DFT results

With r²SCAN, we obtain for a neutral missing Cu atom in ThCuPO (R-3m, #166) a change in net spin moment caused by a single vacancy of 0.00 μ_B.